Computed values

Q: What does ωB97M-V//r2SCAN+rVV10 give for an inhibitor layer of 1-octanethiol (bound by OctSH + OH* → C8H17S* + H2O) on amorphous HfO₂ with 6.7 OH per 100 Å² of surface (slab cell with a surface area of 1.19 nm²) (remark: r2SCAN+rVV10 missed its lab check on layers' densities and losses; one patch of a glass that a learned potential made)?
A: The reaction energy per molecule for raising the grafting density from 0 to 0.8 nm⁻² is -0.67 eV.

Task: estimate the r2SCAN+rVV10 result for an inhibitor layer of (dimethylamino)dimethyl(3,3,3-trifluoropropyl)silane (bound by SiMe2(C2H4CF3)(NMe2) → SiC6H13NF3* + CH3*) on bare W(110) (1.48 nm² cell) (remark: this method missed its lab check on layers' densities and losses; this form may be reached only by further steps).
Answer: reaction energy per molecule for raising the grafting density from 0 to 0.7 nm⁻² -3.08 eV

Q: What does optB88-vdW//r2SCAN+rVV10 give for an inhibitor layer of butanethiol (bound by BuSH → C4H9S* + ½ H2) on clean Rh(111) (slab cell with a surface area of 0.99 nm²) (remark: r2SCAN+rVV10 missed its lab check on layers' densities and losses; its electronic state is in doubt)?
A: The reaction energy per molecule for raising the grafting density from 0 to 1 nm⁻² is -2.16 eV.

Task: estimate the rev-vdW-DF2//r2SCAN+rVV10 result for an inhibitor layer of pyridine (bound by pyridine → pyridine*) on disordered RuO2 layer on Ru(0001), with 3.8 OH per nm² (a model of ruthenium's native oxide) (1.57 nm² cell) (remark: r2SCAN+rVV10 missed its lab check on layers' densities and losses; its electronic state is in doubt; one patch of a glass that a learned potential made).
Answer: reaction energy per molecule for raising the grafting density from 0 to 0.6 nm⁻² -1.49 eV

Task: estimate the RPBE//r2SCAN+rVV10 result for an inhibitor layer of aniline (bound by aniline → C6H6N* + ½ H2) on bare Ta(110) (1.23 nm² cell) (remark: r2SCAN+rVV10 missed its lab check on layers' densities and losses).
Answer: reaction energy per molecule for raising the grafting density from 0 to 0.8 nm⁻² -1.72 eV